Calculated properties

Compound; Symmetry; System; Method; Remark; Result
the gas-phase ion-pair formation e⁻ + TeCl(NiPr2) → TeCl⁻ + NiPr2⁺ (rearranged) + e⁻; -; -; CCSD(T)//ωB97X-D3(BJ); not checked against measurements; thermodynamic threshold (T = 0 K) 4.40 eV
HfZrO4; Pc; Ta on Hf's site next to Y on Hf's site, polar orthorhombic phase, Hf and Zr in alternate (001) planes, charge +1, spin 1/2, about C1 symmetry; DD-PBE0 on HSE06 geometries; a lower, rearranged state exists; "spin population summed over all Hf atoms -0.03 electrons; spin population summed over all O atoms 1.04 electrons; spin population summed over all Ta atoms 0.00 electrons; spin population summed over all Y atoms 0.00 electrons; spin population summed over all Zr atoms -0.01 electrons"
bare (0001)-oriented Ru; -; band of the symmetric C-H stretch of CH3 bonded to N (4 modes per cell) at the reacting site after the step Ti(NMe2)4 → Ti(NMe2)3* + NMe2*, simulation cell of 1.0 nm²; rev-vdW-DF2; the product may have lower forms; mean internuclear distance r of the bonds taking part in the stretch 1.113 angstrom
a-GaZnO (Ga:Zn = 1:5); -; "H atom (neighbours Zn at 1.68 Å (which has 4 O), Zn at 1.78 Å (4 O); nearest O at 2.67 and 2.86 Å) at interstitial H (charge -1; as H on metal; nearest metals Zn at 1.7 Å, Zn at 1.8 Å, Zn at 2.8 Å, Zn at 3.3 Å and Zn at 3.4 Å)"; r2SCAN; "such values missed their lab check, which had only other elements; a learned potential made the glass; usually not the lowest form at this charge; the sign means little, as η is near 1"; "²H quadrupolar coupling constant (C_Q) -0.036 MHz; EFG tensor asymmetry 0.94"
reaction Al(EtCp)I* → Al(EtCp)* + I* on Al-terminated Ni2Al3(10-11); -; -; r2SCAN+rVV10//rev-vdW-DF2; the same calculation in rev-vdW-DF2 missed its lab check; activation barrier relative to the adsorbed reactant 0.06 eV
single Y adatom on suspended monolayer 1H (trigonal prismatic) MoS2 with one Mo site occupied by Nb; -; relaxed adsorption geometry; r2SCAN+rVV10; this method missed its lab check; distance from the sheet's mid-plane 3.41 angstrom
thermal ALD of CuAl on Al/Cu-terminated η2-CuAl(001) (axes b < c < a) from [Cu(Me-amd)]2, then AlH(CH3)2; -; doses: 10 Pa for 2 s then 100 Pa for 10 s, with 5 s purges, Me-amd: N,N'-dimethylacetamidinate; a mean-field microkinetic model on optB88-vdW//rev-vdW-DF2 (worse than guessing on published processes); "this model missed its lab check; growth from the precursor alone may be false; the precursor already loosens a ligand as it lands; the model has no sink for the precursor's carbon, so any that stays limits growth; unlimited, CVD-like growth from an endless supply of gas, off the film's composition, with solid C favoured; the amount may depend on the film's assumed reach; the co-reactant alone keeps depositing its own metal"; "net Al atom uptake per ALD cycle at 400 °C 2.2e+06 atoms/nm²; net Cu atom uptake per ALD cycle at 400 °C 380 atoms/nm²"
Si2H6(ads) → SiH3SiH2(ads) + H(ads) on acetylacetonate-covered Rh(211) (1.7 ligands/nm²); -; 1.78 nm² cell, acac: acetylacetonate; harmonic transition-state theory on r2SCAN+rVV10//rev-vdW-DF2; "the same calculation in rev-vdW-DF2 missed its lab check on clean surfaces' barriers; it may split as it lands; only an estimate, as no saddle converged; the slab's lower magnetic state isn't used"; "log10 of the forward rate coefficient in s⁻¹ at 200 °C -6.7; log10 of the forward rate coefficient in s⁻¹ at 300 °C -3.5; log10 of the forward rate coefficient in s⁻¹ at 400 °C -1.2"
adsorbate-free Ti (0001) facet; -; "Co atom (in C6H5CoO; bonded to 6 C, and to 3 Ti of the surface) of the adsorbed product of the step CoCp(CO)2 → Co(C5H5)(CO)* + CO*, coverage = 0.84/nm2"; r2SCAN+rVV10; the product may have lower forms; "smallest bonded Co–C distance 1.88 angstrom; longest Co–C bond 2.14 angstrom; length of the shortest bond from cobalt to surface titanium 2.39 angstrom; maximum Co–Ti bond distance to the substrate 2.98 angstrom; vertical distance above the highest heavy atom of the adsorbate-free surface 1.8 angstrom"
interstitial H near the interface of Al2O3 on cation-terminated In0.5Ga0.5As(001); -; 0.6 Å into the amorphous Al2O3 from interface 1, the upper cation-terminated (001) face of In0.5Ga0.5As against Al2O3, bonded to 1 O at charge +1, bonded to 1 O at charge -1; r2SCAN; "one site in one model; one charge is only metastable; includes a wider rearrangement of the stack; the H stays a proton, with its electrons on the stack's own atoms; not converged with the cell's size; the same calculation in HSE06 missed its lab check"; thermodynamic charge transition level ε(0/-1) referenced to the In0.5Ga0.5As valence band maximum 0.48 eV
initially bare diamond(100), with symmetric dimers (2×1), then modified (added F: 7.9 per nm²); -; recoil ejection of F from the surface, primary knock-on atom F in the topmost position, 1 F–C bond to the slab, directed along the normal toward vacuum, 1.01 nm² cell, 0 K; r2SCAN molecular dynamics; not checked against measurements; "estimated final outward KE of ejected F following a recoil of 5.645 eV 0.05 eV; estimated final outward KE of ejected F following a recoil of 5.956 eV 0.38 eV; estimated final outward KE of ejected F following a recoil of 7.314 eV 1.77 eV"
amorphous In-Ga-Zn-O (In:Ga:Zn = 2:1:3); -; "Zn atom (bonded to 4 O; 2.79 Å from the defect) at an O vacancy holding one H (charge -1; as H on metal; the missing O was bonded to 3 In and 1 Zn; nearest metals In at 2.0 Å, Zn at 2.4 Å, In at 2.4 Å, In at 2.5 Å and Zn at 2.9 Å)"; LAK on r2SCAN geometries; "such values missed their lab check; a learned potential made the glass; metals trap two of the electrons, and in HSE06 such forms are almost never as stable as charge +1; includes a lasting rearrangement of the glass"; ⁶⁷Zn NQCC (C_Q) 24.4 MHz
(101) facet of SiO2 in the α-cristobalite phase capped with 4.9 F per nm²; -; "Cl atom (bonded to Ta; Cl-Ta 2.32 Å; one of 4 alike) of intact adsorbed TaCl5, coverage = 0.61/nm2"; PBEsol ΔSCF on r2SCAN+rVV10 geometries; not checked against measurements; core-level Cl 2p3/2 binding-energy shift relative to Cl bonded to Ta in gaseous TaCl5, a mean over 5 such atoms -0.94 eV
wurtzite Al0.67Sc0.33N(0001) capacitor with short-circuited Mo(110) electrodes; -; 8 cation planes thick, ordered alloy with zigzag chains of the rarer cation, bcc Mo strained to fit the film, single domain, with Ti in place of the metal of the electrode's first plane at its top interface, polarized away from the top interface; PBEsol on r2SCAN+rVV10 geometries; the same calculation in HSE06 missed its lab check; "Schottky barrier for electrons Φ_Bn (P away from the contact) 0.36 eV; electron barrier height for polarization directed toward the interface 1.22 eV; hole SBH at the interface on the tail side of the polarization vector 2.52 eV; hole injection barrier at the electrode to which the polarization points 1.67 eV"
gas-phase oxidative addition RhCp + HBr → RhHCpBr; -; -; ωB97X-D3(BJ); -; "Hirshfeld charge of Rh in the first reactant 0.23 e; length of the reacting Br–H bond in the second reactant 1.42 angstrom; second-reactant Mayer bond order for the Br–H bond that undergoes reaction 0.99; Hirshfeld partial charge on the Br atom of the second reactant -0.10 e"
the reaction SiH(CH3)3* → SiH(CH3)2* + CH3* on Mo(110) precovered with 5.3 Br per nm²; -; 1.12 nm² cell; r2SCAN+rVV10//rev-vdW-DF2; "the same calculation in rev-vdW-DF2 missed its lab check on clean surfaces' barriers; the layer rearranges into a higher form than its reference, and a lower one may exist; any barrier to entering the layer is left out; only an estimate, as no saddle converged"; transition-state energy relative to the gas-phase reactant 0.06 eV
otherwise H-passivated Si(001)-2×1 surface with rebonded SB steps; -; reaction GeH3Cl(g) → GeH3* + Cl* (dissociative adsorption) at two neighbouring rebonded atoms at a step's foot (bare Si and bare Si), surface supercell of 4.73 nm²; r2SCAN+rVV10; not checked against measurements; "ΔE_ads before reaction (negative if bound) -0.42 eV; reaction energy relative to the separated reactants -2.94 eV"
the gas-phase protolysis WF6 + CH3C(O)OH → W(CH3C(O)O)F5 + HF; -; -; transition-state theory with Eckart tunneling on CCSD(T)//ωB97X-D3(BJ) (ωB97X-V for some structures); "the same calculation in ωB97M-V missed its lab check on rates; its basis overbinds saddles with such heavy atoms, so the barrier is probably too low"; "base-10 logarithm of the limiting high-pressure rate constant k_∞ in cm³ molecule⁻¹ s⁻¹ at 100 °C -21.0; base-10 logarithm of the limiting high-pressure rate constant k_∞ in cm³ molecule⁻¹ s⁻¹ at 200 °C -19.6; base-10 logarithm of the limiting high-pressure rate constant k_∞ in cm³ molecule⁻¹ s⁻¹ at 300 °C -18.7; base-10 logarithm of the limiting high-pressure rate constant k_∞ in cm³ molecule⁻¹ s⁻¹ at 400 °C -18.0"
NbC; Fm-3m; Ir migration by the vacancy mechanism, on C's site, paired with a vacancy of C, rich limits set by the pure elements or spontaneous vacancies, ignoring other compounds; r2SCAN; "this method missed its lab check; diffusion in real samples may be far faster"; "Q with thermal equilibrium vacancies (Nb-rich limit) 2.73 eV; Q with thermal equilibrium vacancies (C-rich limit) 2.80 eV"
monoclinic ZrO2; P21/c; In on Zr's site, charge 0, spin 1/2, about C1 symmetry, nucleus: In with 6 O at 2.10 to 2.36 Å, part of the defect, 2.5 Å from the atom with the most spin; DD-PBE0 on HSE06 geometries; a lower, rearranged state exists; "¹¹⁵In nuclear quadrupole coupling constant 160 MHz; net unpaired spin inside the atomic Voronoi polyhedron 0.001 electrons"
a-InGaO (In:Ga = 2:1); -; 48 In atoms, melt-quench model no. 7, without defects; HSE06 on r2SCAN geometries; "such values missed their lab check, which had only other elements; a learned potential made the glass"; "mean absolute ¹¹⁵In quadrupolar coupling constant C_Q over all sites 217 MHz; mean abs(C_Q) of ¹¹⁵In (13 sites, In–O CN = 5) 211 MHz; mean abs(C_Q) of ¹¹⁵In (32 sites, In–O CN = 6) 224 MHz"
hydroxylated α-Al2O3(0001), with 15.3 bridging OH per nm²; -; reaction O-H* + SiMe2(OMe)2 → O-SiMe2(OMe)* + MeOH (first ligand exchange), 1.37 nm² cell; transition-state theory on r2SCAN+rVV10; "this method missed its lab check on barriers; a higher saddle may lie on the way"; "log10 surface reaction rate constant (s⁻¹, from the adsorbed state, 100 °C) -3.5; log10 surface reaction rate constant (s⁻¹, from the adsorbed state, 200 °C) 0.0; log10 surface reaction rate constant (s⁻¹, from the adsorbed state, 300 °C) 2.2; log10 surface reaction rate constant (s⁻¹, from the adsorbed state, 400 °C) 3.8"
bare, unpassivated (110) InP; -; "In atom (in C2H6In; bonded to 2 C, and to 2 P of the surface) of the adsorbed product of the step InMe3 → InMe2* + Me*, coverage = 0.68/nm2"; PBEsol ΔSCF on r2SCAN+rVV10 geometries; "its lab check passed, but had no case like this; its calibration, in a metal, may not carry over; the product may have lower forms"; In 3d5/2 BE (vs. E_vac of the adsorbate-free surface, one-point calibration to experiment) 449.27 eV
reaction MoH2Cp2* → MoHCp2* + H* on Si-terminated tetragonal MoSi2(112) precovered with 7.3 H per nm²; -; A = 1.65 nm²; harmonic transition-state theory on RPBE//rev-vdW-DF2; "the surface itself rearranges; any barrier to entering the layer is left out; may be too fast, as any rise to the separated fragments isn't counted"; log10 of the unblocked reaction probability per gas-surface encounter at 300 °C (no blocking by the layer) -11.1